Simulation summary

Formula; Symmetry; Functional; Result
MgPd3Sb2; C2/m; r2SCAN; "Pd 4d PDOS per atom integrated over occupied states 9.4; centroid of the occupied Pd 4d PDOS (EF = 0) -3.40 eV; Sb 5s PDOS per atom integrated over occupied states 1.7; centroid of the occupied Sb 5s PDOS (EF = 0) -9.91 eV; Sb 5p PDOS per atom integrated over occupied states 3.5; centroid of the occupied Sb 5p PDOS (EF = 0) -3.93 eV"
C8H14O2N2; P-1, #2; r²SCAN+rVV10; "N 2p PDOS per atom integrated over occupied states 3.8; barycentre of the filled part of the N 2p band referenced to the valence band edge Ev -5.15 eV"
Na6Ca3U2O12; C2, #5; r2SCAN; "U 6d PDOS per atom integrated over occupied states 1.8; barycentre of the filled part of the U 6d band referenced to the valence band edge Ev -2.93 eV; U 5f PDOS per atom integrated over occupied states 2.5; barycentre of the filled part of the U 5f band referenced to the valence band edge Ev -1.67 eV; O 2p PDOS per atom integrated over occupied states 4.9; barycentre of the filled part of the O 2p band referenced to the valence band edge Ev -1.76 eV"
Hf3Co2; C2/m, #12; r2SCAN; "Hf 5d PDOS per atom integrated over occupied states 3.1; centroid of the occupied Hf 5d PDOS (EF = 0) -2.15 eV; Co 3d PDOS per atom integrated over occupied states 7.9; centroid of the occupied Co 3d PDOS (EF = 0) -2.08 eV"
C16H18CuO10; P-1, #2; r²SCAN+rVV10; "O 2p PDOS per atom integrated over occupied states 4.8; barycentre of the filled part of the O 2p band referenced to the valence band edge Ev -4.07 eV"
Sc2Pd3In5; Cmc21; r2SCAN; "Sc 3d PDOS per atom integrated over occupied states 1.7; centroid of the occupied Sc 3d PDOS (EF = 0) -1.74 eV; Pd 4d PDOS per atom integrated over occupied states 9.3; centroid of the occupied Pd 4d PDOS (EF = 0) -3.44 eV; In 5s PDOS per atom integrated over occupied states 1.1; centroid of the occupied In 5s PDOS (EF = 0) -5.91 eV"
SrMgAu2Sn; I-4m2; r2SCAN; "Au 5d PDOS per atom integrated over occupied states 9.8; centroid of the occupied Au 5d PDOS (EF = 0) -4.91 eV; Sn 5s PDOS per atom integrated over occupied states 1.7; centroid of the occupied Sn 5s PDOS (EF = 0) -7.45 eV; Sn 5p PDOS per atom integrated over occupied states 3.6; centroid of the occupied Sn 5p PDOS (EF = 0) -2.91 eV"
MnAu2Zn8; Immm, #71; r2SCAN; "Mn 3d PDOS per atom integrated over occupied states 5.9; centroid of the occupied Mn 3d PDOS (EF = 0) -2.93 eV; Au 5d PDOS per atom integrated over occupied states 9.8; centroid of the occupied Au 5d PDOS (EF = 0) -5.46 eV; Zn 3d PDOS per atom integrated over occupied states 10; centroid of the occupied Zn 3d PDOS (EF = 0) -7.79 eV"